{"compound": "amorphous SiO2 surface with 4.1 fluorine atoms per square nanometer", "system": "etch step (*O)2SiF2 + HF(g) + NH3(g) → (*O)SiF3 + *OH + NH3(g) (HF breaking the Si-O back bond, with NH3 as the proton's relay), Si site with initial bond lengths Si-F 1.56, 1.58 Å and Si-O 1.60, 1.61 Å, breaking the 1.61 Å bond, 1.45 nm² cell", "method": "RPBE//r2SCAN+rVV10", "remark": "r2SCAN+rVV10 missed its lab check on barriers; a barrierless path may exist; a higher saddle may lie on the way; one patch of a glass that a learned potential made; one site of one small amorphous model; the saddle covers only a later part of the step; the saddle covers only part of the step; the surface is metastable, as it has a lower form", "reverse barrier from the adsorbed products [eV]": 0.21}
{"compound": "*RuH(PF3)4 → *Ru(PF3)4 + *H over Ru(0001)", "method": "r2SCAN+rVV10//rev-vdW-DF2", "remark": "the same calculation in rev-vdW-DF2 missed its lab check; a bond is so stretched that an adsorbate may be little more than its pieces; the barrier may be too low, as DFT didn't follow the whole path", "barrier height from the adsorbed reactant to the transition state [eV]": 0.41}